formula; space group; system; method; computed Eg [eV]; measured
SnMn2S6; P-3m1; -; PBEsol+DMFT; 0.66; -
Al₃CuRu₂; P4/mmm, No. 123; -; HSE12; 0.00; -
BiO₄Rb₂Sb; C2, No. 5; -1.5% uniaxial strain along [100]; HSE06; 3.03; -
In₂La₃Zn; P4/mmm, No. 123; -; MS-B86bl; 0.00; -
Hf₆N₂O; P3̄1m, No. 162; at 5 GPa; TM; 0.00; -
GeMn₃; Fm3̄m, No. 225; -; PBEsol+DMFT; 0.00; GeMn3 (phase not stated): band gap 0 eV (a metal, no gap)
Ta5V; Cmmm; +1.5% biaxial strain in the (010) plane; PBEsol; 0.00; -
Hg3ZnSeTe3; Cm; -; HSEsol; 0.16; -